{"formula": "Sc4Bi3Se", "sg": "Cmmm", "xc": "DFT-r2SCAN", "heat of formation [eV per atom]": -1.05}